Formula, Symmetry, Case, Functional, Remark, Result
platinum titanium niobium sulfide (PtTiNb2S8), #156, "neutral Nb vacancy defect (site 1 of 2), 36-site supercell", GFN1-xTB (tight binding), -, density of states N(E) averaged over approximately EF ± 0.4 eV 0.937 states/eV per atom
Hf-Nb-In compound HfNbIn, #107, "neutral antisite Hf on the In sublattice, 27-site supercell", DFT-r2SCAN, doubtful: the result may have an error that comes from the set-up or the analysis, "avg. 1NN radial relaxation around the defect (+ outward, − inward) -0.018 Å"
barium strontium titanium oxide (Ba2SrTi3O9), #35, "neutral O vacancy defect (site 2 of 4), 30-atom supercell, referenced to the pure elements", DFT-r2SCAN, -, energy of formation 5.79 eV
Y3PBi2(10-10) surface, #164, slab thickness = 14.6 Å, AM05, -, density of states N(E) averaged over approximately EF ± 0.2 eV 0.396 states/eV per atom